{"compound": "CeO2", "space_group": "Fm-3m", "system": "fluorite-type structure, in shear on (001) along [100], other stresses relaxed", "method": "r²SCAN", "lowest phonon frequency at 24.5% shear strain (small-supercell wavevectors, translational modes excluded, negative if imaginary) [THz]": -0.06}
{"compound": "α-cristobalite SiO2(101) with 4.9 single silanols per nm²", "system": "band of the antisymmetric C-H stretch of CH3 bonded to Si (6 modes per cell) at the reacting site before the step O-SiMe3* + AlCl3 → O-AlCl2* + SiMe3Cl (earlier: SiMe3(NMe2) binds at O-H and loses NMe2 as HNMe2), 1.6 nm² cell", "method": "r2SCAN+rVV10", "remark": "such values missed their lab check in r2SCAN+rVV10", "lower end of the band's harmonic frequency range [cm^-1]": 3089, "ω_harm (highest mode of the band) [cm^-1]": 3098, "band position in the harmonic approximation with the electric vector perpendicular to the surface [cm^-1]": 3097, "harmonic wavenumber ν̃ probed by an in-plane electric field [cm^-1]": 3091}
{"compound": "iron cluster (n = 3) on a bare WC(0001) substrate with an tungsten-terminated surface", "system": "minimum-energy surface-parallel geometry", "method": "r2SCAN+rVV10", "shortest Fe-Fe distance in the cluster [Å]": 2.66, "nearest-neighbor distance to a surface W atom [Å]": 2.46, "Σq_Bader over the cluster atoms [e]": -0.19, "Hirshfeld-partitioned net spin moment on the supported cluster [μ_B]": 9.0, "cluster–support adhesion energy, E_adh (gas-phase cluster fixed in the adsorbed geometry as reference, positive for binding) [eV]": 9.81}
{"compound": "reaction Mo((CH3)3CN)2Cl2(g) + 1/2 Si2H6(g) → Mo(s) + 2 CH3C(CH2)CH3(g) + SiCl2(g) + 5/2 H2(g) + N2(g)", "method": "rev-vdW-DF2", "remark": "this method missed its lab check, putting depositions too far uphill", "electronic energy change of the reaction, ΔE [eV]": 2.69, "Gibbs free energy change at 200 °C for gaseous reactants and products each at 1 bar [eV]": -1.24, "Gibbs free energy change at 300 °C for gaseous reactants and products each at 1 bar [eV]": -1.94, "Gibbs free energy change at 400 °C for gaseous reactants and products each at 1 bar [eV]": -2.65}
{"compound": "homogeneous gas-phase protolytic reaction between Si(OCH₃)₄ and CH₃SH producing Si(OCH₃)₃(SCH₃) and CH₃OH", "method": "transition-state theory with Eckart tunneling on ωB97M-V//ωB97X-D3(BJ)", "remark": "this method missed its lab check on rates", "log₁₀ of the rate coefficient in cm³ molecule⁻¹ s⁻¹ at 100 °C in the high-pressure limit": -34.0, "log₁₀ of the rate coefficient in cm³ molecule⁻¹ s⁻¹ at 200 °C in the high-pressure limit": -30.0, "log₁₀ of the rate coefficient in cm³ molecule⁻¹ s⁻¹ at 300 °C in the high-pressure limit": -27.3, "log₁₀ of the rate coefficient in cm³ molecule⁻¹ s⁻¹ at 400 °C in the high-pressure limit": -25.4}
{"compound": "In monomer at a close-packed step on Nb(110)", "method": "r2SCAN+rVV10", "remark": "this method missed its lab check on barriers; the slab's magnetism may be an artefact", "Ea for hopping along the step foot [eV]": 0.282}
{"compound": "hydroxylated rutile SnO2(110), with 4.7 terminal OH and 4.7 bridging OH per nm²", "system": "ordered monolayer of the silanetriol C10H7F17O3Si (O-H* + R-Si(OH)3 → O-Si(OH)2R* + H2O, R = 1H,1H,2H,2H-perfluorodecyl), molecules packed at 2.33 per nm², 1 to a cell", "method": "rev-vdW-DF2", "remark": "not checked against measurements; sensitive to the slab's thickness; the silanes aren't cross-linked", "average reaction energy per adsorbate (uncoated surface and gas as reference, negative = favourable) [eV]": -1.12, "reaction energy per unit area relative to the uncoated surface and gas-phase molecules (negative = favorable) [eV/nm²]": -2.6}
{"compound": "regular near-interface Si-N bond for nitrided SiO₂ on polar-face 4H-SiC", "system": "1.2 Å into the 4H-SiC from interface 2, the C face, (000-1), of 4H-SiC against nitrided SiO2, total charge 0, reaction: among the atoms of Si-N + H2O, a step that breaks O-H and forms N-H and Si-O", "method": "r²SCAN", "remark": "one path at one site in one model; a more direct path may be much lower; only H's modes are counted; not checked against measurements", "ZPE correction to Ea,fwd with ordinary hydrogen (protium) [eV]": -0.146, "ZPE correction to Ea,fwd with D in place of H [eV]": -0.103, "zero-point energy correction to the reverse barrier for hydrogen [eV]": -0.146, "zero-point shift of the backward barrier, ²H [eV]": -0.103, "ΔZPE of reaction for H [eV]": 0.000, "change in reaction energy due to zero-point energy, deuterated [eV]": 0.000}
{"compound": "single indium adatom on the chlorine-terminated (111) surface of silicon (one chlorine atom per top-layer atom)", "method": "transition-state theory on rev-vdW-DF2 with r2SCAN+rVV10's prefactor", "remark": "the same calculation in r2SCAN+rVV10 missed its lab check on barriers; only a scale, as the barrier is under 3 kT", "Γ_hop per path in the easiest direction at 250 °C [s⁻¹]": 1.1e+11, "Γ_hop per path in the easiest direction at 400 °C [s⁻¹]": 1.9e+11}
{"compound": "Nd-doped antipolar orthorhombic Pbca ZrO₂ with 6.25% Nd on the cation sites and 1.56% charge-compensating O vacancies on the O sites", "system": "on a (111) polar-phase template at -2% epitaxial strain, in its own energetically favored orientation, one Zr₃₀Nd₂O₆₃ quasirandom configuration", "method": "r2SCAN+rVV10", "remark": "not checked against measurements", "minimum pseudocubic lattice parameter [Å]": 5.022, "intermediate pseudo-cubic cell parameter [Å]": 5.081, "largest of the three pseudocubic cell lengths [Å]": 5.247}
{"compound": "CaO bulk", "space_group": "Fm-3m", "system": "etch reaction CaO(s) + 2 HCOOH(g) → Ca(HCOO)2(g) + H2O(g)", "method": "r2SCAN+rVV10", "energy change of the overall reaction per etched atom [eV]": 0.59}
{"compound": "single Ta adatom at an A step (with a square microfacet) of Ir(111)", "method": "transition-state theory on r2SCAN+rVV10", "remark": "this method missed its lab check on barriers; the prefactor is assumed, and may be tenfold off", "frequency per pathway of exchange descent at the step edge at 25 °C [s⁻¹]": 90, "frequency per pathway of exchange descent at the step edge at 100 °C [s⁻¹]": 11000, "frequency per pathway of exchange descent at the step edge at 250 °C [s⁻¹]": 2.8e+06, "frequency per pathway of exchange descent at the step edge at 400 °C [s⁻¹]": 6e+07}
{"compound": "4H-SiC", "space_group": "P63mc", "system": "vacancy of Si next to interstitial F, 4H polytype, charge -3, Cs symmetry, atom: the defect's F, with 1 C as neighbours", "method": "r²SCAN", "Einstein frequency along the stiffest axis (all other atoms fixed) [cm^-1]": 696, "single-atom vibrational frequency along the axis of intermediate stiffness with all other atoms frozen [cm^-1]": 237, "Einstein-oscillator wavenumber ν̃_E for one atom vibrating along its axis of smallest force constant in an otherwise rigid lattice [cm^-1]": 195}
{"compound": "amorphous In-Ga-Zn oxide (In:Ga:Zn = 4:1:1)", "system": "O atom (bonded to 3 In and 1 Ga; 2.69 Å from the defect) at an O vacancy holding two H (charge 0; as two H on metals; the missing O was bonded to 3 In; nearest metals In at 2.1 Å, In at 2.2 Å, In at 2.2 Å, In at 3.0 Å and In at 3.4 Å)", "method": "LAK on r2SCAN geometries", "remark": "such values missed their lab check; a learned potential made the glass", "¹⁷O quadrupole coupling constant (C_Q) [MHz]": -2.57}
{"compound": "cubic C", "space_group": "No. 227", "system": "substitutional S atom neighboring a substitutional Ge atom, charge -1, spin 1/2, about Cs symmetry, nucleus: C with 4 C at 1.53 to 1.59 Å, 4.56 Å from the atom with the most spin", "method": "PBEsol on HSE06 geometries", "¹³C isotropic hyperfine parameter a_iso [MHz]": 61.7, "dipolar part of the ¹³C hyperfine interaction, (A∥ − A_iso)/2 [MHz]": -0.23, "atomic spin population (Voronoi partitioning) [electrons]": 0.019}
{"compound": "initially bare monoclinic HfO2(-111), then modified (O replaced by S: 6.9 per nm²)", "system": "recoil ejection of Hf from the surface, kick along the outward normal to the Hf atom, which has 5 Hf-S bonds to the surface and lies 1.21 Å below the highest atom, 1.31 nm² cell at 0 K, one trajectory after a recoil of 16.09 eV, the departing fragment being the kicked atoms with any ligands that hung on them, less any that have broken away", "method": "r2SCAN molecular dynamics", "kinetic energy of the departing fragment along the surface normal at t = 109.37 fs [eV]": 4.65, "kinetic energy of the departing fragment along the surface normal at t = 133.37 fs [eV]": 2.13, "kinetic energy of the departing fragment along the surface normal at t = 232.68 fs [eV]": 0.19}